- orthorhombic La3GaO6 [Cmc2_1, orthorhombic]: r2SCAN meta-GGA enthalpy of formation -3.3 eV per atom
- monoclinic Sb2Te3 [C2/m, monoclinic]: optB86b-vdW enthalpy of formation -0.1 eV per atom; vs experiment: Sb2Te3 (rhombohedral, R-3m): formation enthalpy = -56.5 kJ/mol (298 K)
- monoclinic TlC2O2 [C2/m, monoclinic]: r2SCAN meta-GGA enthalpy of formation -0.7 eV per atom
- orthorhombic Sc2Sn7 [Pmmn, orthorhombic]: r2SCAN meta-GGA enthalpy of formation -0.3 eV per atom